Calculated properties

Crystal & Space group & Method & Remark & Result \\
\hline
PdBi$_{2}$/ML MoSSe (S side down) contact & - & r²SCAN+rVV10 with HSE06 band edges & this method failed a lab check: a barrier's change between two contacts, against spectra & electron Schottky barrier 0.187 eV; hole Schottky barrier 1.76 eV \\
Mg(0001) on La$_{2}$O$_{2}$Te(101), coincidence cell 4 & - & r²SCAN+rVV10 & - & shortest nearest-neighbor distance across the interface 2.00 Å; interface dipole Δ 2.06 eV \\
Pnma NiSi(111) on P63/mmc Al5C3N(0001) & - & r²SCAN+rVV10 & this method failed a lab check: work of separation & work of separation per unit area 2.01 J/m2 \\
SiTe$_{2}$(01$\bar{1}$1) on TiC(100) & - & r²SCAN+rVV10 & - & work of separation per unit area 1.03 J/m2; shortest nearest-neighbor distance across the interface 1.85 Å; contact potential difference 0.106 eV \\
Pd(100)/CaSe(100) stack & - & r²SCAN+rVV10 with HSE06 band edges & this method failed a lab check: a barrier's change between two metals on one substrate & electron Schottky barrier 1.15 eV; hole Schottky barrier 1.70 eV \\
BeS(111)A on Al$_{5}$C$_{3}$N(0001), coincidence cell 2 & - & r²SCAN+rVV10 & - & work of separation per unit area 1.72 J/m2; shortest nearest-neighbor distance across the interface 1.90 Å; interface dipole Δ 0.856 eV \\
zircon-type ScPO$_{4}$(100) covered by Pd(111) & - & r²SCAN+rVV10 with HSE06 band edges & - & electron Schottky barrier 2.67 eV \\
Fm-3m Li2O(111) on Pnma LaGaO3(110) & - & r²SCAN+rVV10 & - & work of separation per unit area 0.839 J/m2; shortest nearest-neighbor distance across the interface 1.91 Å; interface dipole Δ -0.544 eV \\
CoPt(001) on MnS(100) & - & r²SCAN+rVV10 & this method failed a lab check: work of separation & work of separation per unit area 2.14 J/m2 \\
P-62m Pd2Si(11-21) on Fm-3m Au(111) & - & r²SCAN+rVV10 & - & work of separation per unit area 2.51 J/m2; shortest nearest-neighbor distance across the interface 2.42 Å; contact potential difference -0.189 eV \\
Cmcm ScSi(001) on Pm-3m RbHgF3(110), fit 2 & - & r²SCAN+rVV10 with HSE06 band edges & this method failed a lab check: a barrier's change between two metals on one substrate & electron Schottky barrier 0.110 eV; hole Schottky barrier 2.11 eV \\
Nb$_{5}$Sn & Cmmm, No. 65 & r2SCAN meta-GGA & - & magnetization M 0.00 μ_B/atom \\
PtSTe/MoSeS vdW heterojunction & - & r²SCAN+rVV10 with HSE06 band edges & this method failed a lab check: barrier for holes & valence band lineup (bottom layer measured from the top layer) -1.18 eV \\
Pnma CaSnO3(100) on I-42d CuInS2(110) & - & r²SCAN+rVV10 & - & work of separation per unit area 1.22 J/m2; shortest nearest-neighbor distance across the interface 2.14 Å; interface dipole Δ -0.146 eV \\
Ag(110) on K$_{2}$SiF$_{6}$(110), coincidence cell 3 & - & r²SCAN+rVV10 & - & shortest nearest-neighbor distance across the interface 2.50 Å; interface dipole Δ 0.484 eV \\
Ni$_{2}$Si(001) on TiN(100) & - & r²SCAN+rVV10 & - & work of separation per unit area 2.28 J/m2; shortest nearest-neighbor distance across the interface 1.85 Å; contact potential difference 1.74 eV \\
Ti$_{6}$O(10$\bar{1}$0)/cubic LaAlO$_{3}$(110) stack & - & r²SCAN+rVV10 with HSE06 band edges & this method failed a lab check: a barrier's change between two metals on one substrate & electron Schottky barrier 0.333 eV; hole Schottky barrier 4.54 eV \\
Ge(111) covered by Mo & - & r²SCAN with HSE06 band edges & - & electron Schottky barrier 0.592 eV; hole Schottky barrier 0.0602 eV \\
P2/c GdTaO4(001) on Pmc21 InGaN2(010) [wurtzite (10-10)] & - & r²SCAN+rVV10 & - & work of separation per unit area 1.52 J/m2; shortest nearest-neighbor distance across the interface 2.13 Å; interface dipole Δ 0.115 eV \\
TiS$_{3}$(001) on InP(110) & - & r²SCAN+rVV10 with HSE06 band edges & - & valence band lineup (film measured from the substrate) -0.259 eV; conduction band lineup (film measured from the substrate) -0.555 eV \\
CF/PtTe$_{2}$ vdW heterojunction & - & HSE06 with r²SCAN's spin-orbit shift & - & calculated band gap of the bottom layer 0.646 eV; calculated band gap of the top layer 4.91 eV \\
a-HfO$_{2}$ covered by Ni & - & r2SCAN meta-GGA & a learned potential made the glass & electrode work function (WF) after interface cleavage 4.34 eV; unrelaxed work of separation 2.05 J/m2 \\
CoSi$_{2}$(111) on rhombohedral MoS$_{2}$(0001) & - & r²SCAN+rVV10 & - & shortest nearest-neighbor distance across the interface 2.29 Å; interface dipole Δ 0.166 eV \\
Ge$_{3}$Lu$_{5}$ & P6$_{3}$/mcm, No. 193 & r2SCAN meta-GGA & - & magnetization M 0.00 μ_B/atom \\
Sc$_{3}$InN(100) on ScAlN$_{2}$(010) [wurtzite (10-10)] & - & r²SCAN+rVV10 & - & shortest nearest-neighbor distance across the interface 2.13 Å; interface dipole Δ 1.73 eV \\
rock salt-type KBr(001) covered by Ti(0001) & - & r²SCAN+rVV10 & this method failed a lab check: a work of adhesion's change between two substrates & interface separation energy 0.620 J/m2; W$_{adh}$ (upper limit 2 × metal surface energy) 0.618 J/m2; angle of contact 138 degrees \\
Ti(0001) on BaSi$_{2}$O$_{5}$(100) & - & r²SCAN+rVV10 & this method failed a lab check: work of separation & work of separation per unit area 0.728 J/m2 \\
TiPtSn(110) on ZnTe(110) & - & r²SCAN+rVV10 with HSE06 band edges & - & valence band lineup (film measured from the substrate) 0.909 eV; conduction band lineup (film measured from the substrate) 0.0812 eV \\
Fm-3m LuN(100) on P-4m2 AlInP2(100) [zincblende (110)] & - & r²SCAN+rVV10 with HSE06 band edges & - & valence band lineup (film measured from the substrate) -0.268 eV; conduction band lineup (film measured from the substrate) -1.39 eV \\
amorphous Al0.8Si0.2O1.6 on GaN & - & r²SCAN with hybrid band edges & a learned potential made the glass & valence band lineup (semiconductor measured from the insulator) 1.21 eV \\
TaC(100) on CuAlS$_{2}$(101) & - & r²SCAN+rVV10 & - & shortest nearest-neighbor distance across the interface 1.94 Å; interface dipole Δ -0.527 eV \\
R-3m TlBiS2(10-14) on R3m GeTe(11-20) & - & r²SCAN+rVV10 with HSE06 band edges & - & valence band lineup (film measured from the substrate) -0.205 eV; conduction band lineup (film measured from the substrate) -0.513 eV \\